Computed values

At the r²SCAN level, O-site N in amorphous In-Ga mixed oxide ([In]:[Ga] = 1:5) (O site, first coordination shell in the undefected structure: 3 Ga at 1.83, 1.95, 1.95 Å) (remark: a learned potential made the glass; not checked against measurements, and a related check on crystals missed; one site in one model) shows an ε(+/−) − Ev of 1.50 eV. According to r²SCAN, an O vacancy with added F near the interface of Al2O3 on Al0.25Ga0.75N(0001) (Ga-face (0001) Al0.25Ga0.75N/a-Al2O3 interface 1, 0.8 Å into the Al2O3) (remark: one site in one model; shallow levels aren't counted) has a q (E_VBM ≤ EF ≤ E_CBM, Al0.25Ga0.75N) of 1 e. According to r²SCAN, an ordered alloy formed by replacing 1 out of every 8 Al atoms with Mg in AlN (P6_3mc) (wurtzite phase, neutral Al7MgN8 cell with P3m1 symmetry, sheared on the (10-10) plane in the [-12-10] direction, all other stresses relaxed to zero) has a net magnetic moment of the 16-atom cell under a shear strain of 0% of 1 Bohr magnetons, a net magnetic moment of the 16-atom cell under a shear strain of 1.4% of 1 Bohr magnetons, a net magnetic moment of the 16-atom cell under a shear strain of 3.5% of 1 Bohr magnetons, a net magnetic moment of the 16-atom cell under a shear strain of 7% of 1 Bohr magnetons, a net magnetic moment of the 16-atom cell under a shear strain of 10.5% of 1 Bohr magnetons and a net magnetic moment of the 16-atom cell under a shear strain of 14% of 0.99 Bohr magnetons. According to HSE06-D3//r2SCAN+rVV10, HfCl4 on mono-F-terminated Si(100)-(2×1), both dimer atoms carrying one F each (coverage 0.85 per nm², reacted: split into HfFCl3 (with F from the surface, on F) and Cl (on Si), 1 Hf-Cl bond opened) (remark: not checked against measurements; other products may be lower) has a reactive adsorption energy relative to the gas-phase molecule (negative = exothermic) of -0.87 eV.